Simulation summary

Within harmonic transition-state theory on rev-vdW-DF2, the bond-breaking step SiH(CH₃)₃* → Si(CH₃)₃* + H* on oxygen-precovered molybdenum (110), 10.7 O nm⁻² (A = 1.12 nm²) (remark: this method missed its lab check on clean surfaces' barriers; the layer has a lower arrangement that the search missed; the barrier may be too high, as the path starts above the reactants' lowest state; the saddle has no imaginary mode on a rigid slab; may be too fast, as any rise to the separated fragments isn't counted) is found to have a log10 of the forward rate constant in s⁻¹ (200 °C) of 2.5, a log10 of the forward rate constant in s⁻¹ (300 °C) of 4.1 and a log10 of the forward rate constant in s⁻¹ (400 °C) of 5.3.
Within harmonic transition-state theory on r²SCAN+rVV10//rev-vdW-DF2, the reaction Ti(CH3CH(CH3)O)2* → Ti(CH3CH(CH3)O)* + CH3CH(CH3)O* on Si/Ti-terminated Ti5Si3(0001) (remark: the same calculation in rev-vdW-DF2 missed its lab check on barriers; run without spin, with rev-vdW-DF2's change with spin added; the program warned about an electronic state; the saddle has no imaginary mode on a rigid slab) is found to have a log10 of the forward rate constant in s⁻¹ (200 °C) of 4.8, a log10 of the forward rate constant in s⁻¹ (300 °C) of 6.1, a log10 of the forward rate constant in s⁻¹ (400 °C) of 7.0 and a log10 of the backward rate constant in s⁻¹ (300 °C, per site at unit coverages) of 1.5.